Ba4SnGe3O12 in P1, -1% biaxial strain in the (001) plane
functional: r2SCAN meta-GGA
CBM effective mass: 0.55 m_0

PbHg2SSe2 in Cmc21
functional: DFT-LDA
remark: doubtful
CBM effective mass: 0.56 m_0

rhombohedral Pb2Zn3Se5 in R3m, P = 3 GPa
functional: BEEF-vdW
CBM effective mass: 0.73 m_0

S in Pnnm
functional: r²SCAN+D3(BJ)
CBM effective mass: 0.90 m_0

tetragonal K2Mg2SbBi in I-4m2
functional: r2SCAN meta-GGA
CBM effective mass: 0.13 m_0

C2HgN2 in I-42d, at 4 GPa
functional: HSE06+D3
CBM effective mass: 1.19 m_0

B2SbAs in Cm
functional: WC
CBM effective mass: 0.29 m_0

monoclinic C10H6Ga2F4N4 in C2/m, +3% [001] uniaxial strain
functional: HSE06+D3(BJ)
CBM effective mass: 3.22 m_0

rhombohedral NaAg2InCl6 in R3
functional: DFT (PBEsol)
CBM effective mass: 0.37 m_0

cubic As4GeS8 in F-43m
functional: vdW-DF3-opt2
remark: doubtful
CBM effective mass: 0.26 m_0

rhombohedral TiSHCl in R3m
functional: mTASK
CBM effective mass: 1.99 m_0

monoclinic C4H7BrINTe2 in Cc
functional: HSE06 hybrid DFT
remark: doubtful
CBM effective mass: 3.99 m_0

tetragonal Cs2AuH5 in I4mm, -3% isotropic strain within the (001) plane
functional: MS2
CBM effective mass: 0.73 m_0

wurtzite gallium phosphide in P6_3mc, +3% shear deformation between [1-100] and [0001]
functional: DFT-LDA
remark: doubtful
CBM effective mass: 0.17 m_0
observed: GaP (F-43m): electron mass = 0.25 m_e (n-type, cyclotron mass, B along [100], pulsed-field cyclotron resonance)

3R-Lu2CCl2, P = 2 GPa
functional: rev-vdW-DF2
remark: doubtful
CBM effective mass: 0.44 m_0

rhombohedral Cs2Rb2KCuSb2 in R-3m
functional: OFR2
CBM effective mass: 0.21 m_0

trigonal InAl3SbAs3 in P3m1
functional: r2SCAN meta-GGA
CBM effective mass: 0.12 m_0

triclinic Se2S in P1, -2.4% isotropic strain within the (001) plane
functional: HSE06+D3
CBM effective mass: 0.45 m_0

monoclinic Hg3Bi2S2Cl8 in C2/m, +1.6% isotropic strain within the (100) plane
functional: r²SCAN+D3(BJ)
remark: doubtful
CBM effective mass: 1.32 m_0

rhombohedral BaTl2Se2O8 in R-3m
functional: vdW-DF-cx
CBM effective mass: 0.70 m_0

B6P5As in Cm
functional: mBJ
remark: doubtful
CBM effective mass: 0.33 m_0

rutile tin dioxide, -3% isotropic strain within the (100) plane
functional: r²SCAN+rVV10
CBM effective mass: 0.24 m_0
observed: unstrained SnO2 (P42/mnm): electron mass = 0.3 m_e (density-of-states)

orthorhombic Mg2SbAs3 in Cmc2_1, P = 0.5 GPa
functional: r2SCAN meta-GGA
CBM effective mass: 0.38 m_0

monoclinic C18H12N2S2 in C2
functional: rVV10
CBM effective mass: 3.09 m_0

tetragonal NaAgCrO4 in I-4
functional: HSE06 hybrid DFT
CBM effective mass: 1.40 m_0

Mg4HgPbSe4Te2 in Cm, -1.5% biaxial strain in the (010) plane
functional: rSCAN
CBM effective mass: 0.25 m_0

triclinic C10F22 in P-1
functional: SOGGA
CBM effective mass: 2.67 m_0

tetragonal Ag2InAsTe4 in I-4
functional: mTASK
CBM effective mass: 0.36 m_0

Ga2F3 in C2/m
functional: DFT (PBEsol)
CBM effective mass: 0.68 m_0

tetragonal HZO (HfZrO4) in P-4m2, +1.2% isotropic strain within the (001) plane
functional: DFT (PBEsol)
CBM effective mass: 0.78 m_0

trigonal zinc thiogallate (ZnGa2S4) in P-3m1
functional: rev-vdW-DF2
CBM effective mass: 0.21 m_0

C2H9N4O4P in Cc
functional: r²SCAN+rVV10
remark: doubtful
CBM effective mass: 3.30 m_0